When a free-standing (010) film of 6 cation layers cut from monoclinic (P21/c) HfO2 (with 1 × (O replaced by NH) on each face per 26 Å² cell) is calculated with one-shot HSE06 on r²SCAN+rVV10 orbitals and geometries (remark: not checked against measurements; sensitive to the arrangement of H; the k-mesh can miss a band edge), the ionization energy averaged over both surfaces is 7.07 eV, the EA (average of both surfaces) is 2.27 eV and the computed electronic band gap (counting any surface states) is 4.80 eV.